{"compound": "surface-hydroxylated (0001) α-Al₂O₃ (areal density of bridging OH = 15.3 nm⁻²)", "system": "C atom (in C6H16HfN2; bonded to 2 H, N and C; C-N 1.45 Å, C-C 1.52 Å) of the adsorbed product of the step O-H* + O-Hf(NEtMe)3* → (O)2Hf(NEtMe)2* + HNEtMe (earlier: Hf(NEtMe)4 binds at O-H and loses NEtMe as HNEtMe), θ = 0.73 nm⁻²", "method": "PBEsol ΔSCF on r²SCAN+rVV10 geometries", "remark": "not checked against measurements; the product may have lower forms", "shift in C 1s core binding energy relative to carbon attached to 2 H, N and another C in Hf(NMeEt)4 gas [eV]": -1.17}
{"compound": "bare CoSi2(111), ending in a Si-Co-Si trilayer", "system": "C atom (bonded to 3 H and N; one of 4 alike) of intact adsorbed SiMe2(NMe2)2, coverage 0.91 per nm²", "method": "r²SCAN ΔSCF on r²SCAN+rVV10 geometries", "remark": "not checked against measurements; the hole is probably overscreened in this small cell", "C 1s XPS chemical shift vs. C bonded to 3 H and N in BDMADMS vapor with the adsorbate-free surface's work function added [eV]": 0.11, "final-state (screening) part of the C 1s shift (relative to C bonded to 3 H and N in gaseous SiMe2(NMe2)2, after adding the adsorbate-free surface's work function) [eV]": -2.20}